With DFT (LDA), we obtain for Sc<sub>2</sub>BiInTe<sub>6</sub> (space group Pm, No. 6) (remark: doubtful: it includes the strain energy of another functional's geometry) an energy of mixing from BiScTe3 and InScTe3 in the R3m structure of -1.076 meV/atom.